Simulation summary

Compound & Symmetry & Case & Theory & Computed band gap [eV] \\
\hline
BeHgS2 & Pna21 & (100) surface, 12.8 Å film & HSE12s & 2.8 \\